Calculated properties

Formula & Symmetry & Case & Functional & Remark & Result \\
\hline
amorphous In-Ga-Zn oxide (In:Ga:Zn = 10:1:1) & - & O atom (neighbours In at 2.09 Å (which has 5 O), In at 2.13 Å (4 O), Zn at 2.17 Å (4 O), In at 2.39 Å (5 O); 1.39 Å from the defect) at an O vacancy (charge +2; the missing O was bonded to 4 In; nearest metals In at 2.1 Å, In at 2.4 Å, In at 2.6 Å, In at 2.6 Å and Zn at 3.4 Å), 1 eV broadening, energy scale calibrated to ZnO's measured peak & LAK with a full core hole on r2SCAN geometries & such values missed their lab check; a learned potential made the glass & E$_{onset}$ (O K-edge, σ = 0.25 Mb) 531.59 eV; O K-edge XAS centroid (528–548 eV) 537.91 eV; O K-edge XAS peak position (1st of 3 peaks) 532.9 eV; absorption peak position E$_{peak}$ at the O K edge (peak 2 of 3) 537.7 eV; energy of the 3rd of 3 peaks in the O K-edge XAS spectrum 542.8 eV \\
oxygen vacancy in amorphous InGaZnO$_4$ (cooling rate 270 K/ps) & - & mean over samples & r2SCAN + transition-state theory & a learned potential made the glass; not checked against measurements & log10 D (cm²/s) at 100 °C, q = +2 -20.0; log10 D (cm²/s) at 200 °C, q = +2 -16.1; log10 D (cm²/s) at 300 °C, q = +2 -13.5; log10 D (cm²/s) at 400 °C, q = +2 -11.7 \\
amorphous Si3N4 with 4.3 NH2 and 4.3 NH per nm² & - & MoCl5 adsorbed on a full inhibitor layer of benzenethiol (bound by PhSH + NH2* → C6H5S* + NH3; 3.4 per nm²), 1.16 nm² cell, gas at 10 Pa & transition-state theory on r2SCAN+rVV10 & not checked against measurements; one patch of a glass that a learned potential made; the slab has a lower form; with estimated vibrations & lg θ$_{eq}$ for molecular adsorption at 400 °C, with no reactions considered -9.2 \\
ferroelectric LiNbO3 & R3c & P on Nb's site & r2SCAN with HSE06 band edges & a further charge may be stable & maximum stable charge state 4 e; lower limit of the stable charge states 0.00 e \\
substitutional N on the O site in amorphous In-Ga-O (In:Ga = 2:1) & - & at an O site originally bonded to Ga at 1.92 Å, Ga at 1.94 Å, In at 2.06 Å & HISS & a learned potential made the glass; not checked against measurements, and a related check on crystals missed; a single hole may be bound too weakly; one site in one model & correlation energy U including structural relaxation -0.20 eV \\
the gas-phase dissociation ZnCl(dmp)⁺ → ZnCl + dmp⁺ (rearranged) & - & dmp: 3-dimethylaminopropyl & ωB97M-V//ωB97X-D3(BJ) & not checked against measurements & fragmentation energy at 0 K 0.57 eV \\
amorphous In-Ga-Zn oxide (In:Ga:Zn = 1:3:6) & - & H on metal at an O vacancy holding two H (charge +2) & LAK on r2SCAN geometries & such values missed their lab check, which had only other elements; a learned potential made the glass; some sites aren't minima in HSE06; some sites include a lasting rearrangement of the glass & mean magnitude of the ²H quadrupolar coupling constant C_Q over 4 sites 0.066 MHz; minimum magnitude of the ²H quadrupolar coupling constant C_Q over 4 sites 0.039 MHz; ²H quadrupole coupling e²qQ/h (C_Q), largest magnitude among 4 sites 0.082 MHz; spread (1 s.d.) in the absolute value of the nuclear quadrupole coupling constant C_Q of ²H among 4 sites 0.019 MHz \\
the gas-phase dissociative ionization e⁻ + V(O)H3 → VH3 + O⁺ + 2 e⁻ & - & - & B2GP-PLYP-D3(BJ)//ωB97X-D3(BJ) & not checked against measurements & thermochemical threshold at 0 K 20.48 eV \\
otherwise H-covered Ge(110) & - & band of the bend of GeH bonded to three Ge (2 modes per cell) at the reacting site before the step SiH4(g) → SiH3* + H* (at two bonded surface atoms (bare Ge and bare Ge)), 1.4 nm² cell & DFT (PBEsol) & not checked against measurements & absolute IR intensity A per cell (E-field perpendicular to the surface) 1.2 km/mol \\
surface-hydroxylated m-ZrO$_2$($\bar{1}$11) (4.5 OH_br/nm²) & - & surface Zr atom (bonded to 6 O, and to N of the adsorbate; 1.5 Å below the adsorbate-free surface's top heavy atom) beside intact adsorbed SiMe2(NMe2)2, coverage 0.75 per nm² & r2SCAN on r2SCAN+rVV10 geometries & a bond of the surface opens & ground-state Bader charge of Zr 2.64 e; Bader charge of Zr with the core hole (hole charge included) 2.69 e \\
the gas-phase dissociation RuMe(CO) → RuMe + CO & - & - & B2GP-PLYP-D3(BJ)//ωB97X-D3(BJ) & not checked against measurements & bond dissociation energy D_0 2.27 eV \\
beryllium-doped InP (F-43m) with a dopant concentration of 6.1×10²⁰ atoms/cm³ (3.12% of the indium replaced) & - & periodic array of neutral dopants, at the undoped r2SCAN+rVV10 lattice, no spin-orbit coupling & TASK on r2SCAN geometries & not checked against measurements & energy of the VBM above the Fermi level for the undoped host at the same hole concentration, assuming rigid bands 0.183 eV; density of states at the Fermi energy for a rigid-band model of the pristine host with equal hole density 5.1e+21 per eV per cm³ \\
zinc-blende GaAs & - & vanadium at the Ga position, net spin 2 μB at charge 0 and 3 μB at charge -1 & HSE06 hybrid DFT & such barriers missed their lab check, and real ones can be far lower & electron capture barrier from Marcus theory (initial charge state 0) 0.00 eV; ΔE$_b$ for hole capture, q = -1 (classical, from potential energy curves along the configuration coordinate) 1.41 eV; Marcus barrier height for hole trapping at the defect with charge -1 1.50 eV \\
otherwise H-covered (0001) surface of 4H-SiC & - & reaction SiCl3CH3(g) → SiCl2CH3* + Cl* (dissociative adsorption) at two neighbouring top atoms (bare Si and bare Si), 0.98 nm² cell & RPBE//r2SCAN+rVV10 & r2SCAN+rVV10 missed its lab check on barriers; a spin crossing wasn't calculated & reverse activation barrier E$_a$(rev) 2.03 eV \\
tetragonal Hf$_{0.75}$Zr$_{0.25}$O$_2$ (P42/nmc) whose O sites are 4.69% vacant, uncompensated & - & stress-free, one quasi-random Hf24Zr8O61 cell & r2SCAN+rVV10 & - & volume per cation 32.90 Å³ \\
N in place of one Rh atom 2.2 Å below the stepped Rh(211) surface & - & N relaxes off the site & RPBE on rescaled rev-vdW-DF2 geometries & the same calculation in rev-vdW-DF2 missed its lab check on pure metals; metastable, as a structure with a displaced host atom lies lower & ΔE$_{sub}$ (N from NH$_3$(g) − 3/2 H$_2$(g), Rh to Rh(s)) 2.00 eV; segregation energy ΔE$_{seg}$ referenced to a like site 4.5 Å beneath the surface (negative values favour this site) -1.70 eV \\